{"formula": "Si(100) (2×1) reconstructed surface with every dimer atom capped by one H", "case": "reaction Si-H* + BCl3 → Si-Cl* + BHCl2, 1.18 nm² cell, gas at 10 Pa", "xc": "transition-state theory on rev-vdW-DF2//r²SCAN+rVV10", "remark": "this method missed its lab check on sticking probabilities", "log10 of the net rate per site in s⁻¹ at 150 °C, ignoring competing reactions": -4.2, "log10 of the net rate per site in s⁻¹ at 250 °C, ignoring competing reactions": -3.3, "log10 of the net rate per site in s⁻¹ at 350 °C, ignoring competing reactions": -2.7, "log10 of the net rate per site in s⁻¹ at 450 °C, ignoring competing reactions": -2.3}
{"formula": "adsorbate-free Ir (111) facet", "case": "surface Ir atom (bonded to 9 Ir, and to 2 Si of the adsorbate; 0.1 Å above the adsorbate-free surface's top heavy atom) beside reacted Si2H6 (split into H2Si2 (on Ir) and 4 × H (on Ir)), coverage 0.98 per nm²", "xc": "RPBE ΔSCF on r²SCAN+rVV10 geometries", "remark": "its lab check passed, but had no case like this; other products may be lower", "Ir 4f7/2 binding energy (referenced to the Fermi level, calibrated to one measured line) [eV]": 60.65, "Ir 4f7/2 core-level shift with respect to the substrate line [eV]": -0.16}
{"formula": "amorphous 1:1:4 indium-gallium-zinc oxide", "case": "Zn atom (bonded to 5 O; 3.73 Å from the defect) at an O vacancy holding one H (charge -1; as H on metal; the missing O was bonded to 2 Ga and 1 Zn; nearest metals Ga at 1.8 Å, Zn at 1.9 Å, Ga at 2.7 Å, Ga at 3.1 Å and Ga at 3.4 Å)", "xc": "HSE06 on r²SCAN geometries", "remark": "such values missed their lab check; a learned potential made the glass; it may ionize in a larger cell; metals trap two of the electrons, and in HSE06 such forms are almost never as stable as charge +1", "C_Q(⁶⁷Zn) [MHz]": 14.5}
{"formula": "4H-SiC", "sg": "P63mc", "case": "Er on Si's site, 4H polytype, quasi-cubic (k) Si site, charge -1, no free-carrier scattering, 1e20 defects/cm³", "xc": "PBEsol (partly with r²SCAN force constants) + T-matrix and Boltzmann transport", "remark": "the same calculation in r2SCAN missed its lab check on dopants that give free carriers; the defect's scattering is probably a little low; from a small supercell, whose images affect the defect strongly", "lattice thermal conductivity perpendicular to the c axis at 300 K [W/m-K]": 131, "phonon thermal conductivity parallel to the c-axis at T = 300 K [W/m-K]": 114}